r²SCAN gives PbS in Cmcm (remark: doubtful) an electron effective mass m* of 0.24 m_e. When PbS (Fm-3m) is measured, the electron mass is 0.1 m_e.

PBE+D3(BJ) predicts that cubic SbRb₃ in Fm3̄m, cubic has an electron effective mass m* of 0.12 m_e.

r²SCAN gives monoclinic ZrGeSi₂O₈ in C2/m, monoclinic an electron effective mass m* of 1.10 m_e.

LDA predicts that SnHf3O8 in P3m1 (+0.8% biaxial strain in the (0001) plane) has an electron effective mass m* of 1.09 m_e.

PBEsol+D3(BJ) predicts that monoclinic InAl₅N₆ in Cm, monoclinic (uniaxial strain ε = -1.5% along [100]) has an electron effective mass m* of 0.31 m_e.

rev-vdW-DF2 predicts that orthorhombic ScBN₂ in Pmmn, orthorhombic (cell parameters taken from AlBN₂) has an electron effective mass m* of 0.65 m_e.

GGA-PBEsol predicts that LiAlO2 in P41212 has an electron effective mass m* of 0.47 m_e.

revPBE+D3(BJ) predicts that rock-salt lithium chloride (at 4.5 gigapascals) has an electron effective mass m* of 0.42 m_e.